In₂Ga₆Se₇S in P3m1, under biaxial strain of -0.5% in the (0001) plane / HSE06+D3(BJ) (remark: without LO-TO splitting) / top zone-centre optical mode: 332 cm^-1
SrAgZnGa in R3m / HSE06 (remark: doubtful: it includes the strain energy of another functional's geometry) / formation energy from the elements: -0.26 eV/atom
AlB₅Sb₅As in Pm / HISS / theoretical energy gap: 1.39 eV
Pd₂Tl₃ in P3̄m1, under biaxial strain of -2.4% in the (101̄0) plane / vdW-DF / theoretical energy gap: 0.00 eV
Mg₂RuCd in Imm2 / r²SCAN / theoretical density: 6.334 g/cm3 / average nearest-neighbor distance ⟨dNN⟩: 2.783 Å / unit-cell parameter a: 3.600 Å / unit-cell edge length b: 4.260 Å / c: 8.961 Å / mean distance d_avg of the 14 nearest atoms from the Cd site: 3.017 Å
Au₂BrI in P4̄2₁m, uniaxial strain ε = +0.5% along [110] / PET-MAD-S 1.6+D3(BJ) (machine-learned potential) / strain-induced change in total energy: 0.027 meV/atom / tension-positive uniaxial stress: 0.066 GPa
TiIrZn₂ in F4̄3m / LAK / cell volume per atom: 14.8 Å³ per atom
Nb₈Ni₃Ru in C2/m / r²SCAN / unit-cell parameter a: 8.471 Å / unit-cell edge length b: 7.276 Å / c: 6.497 Å / theoretical density: 8.962 g/cm3 / average nearest-neighbor distance ⟨dNN⟩: 2.615 Å / cell angle beta (conventional cell): 109.2 deg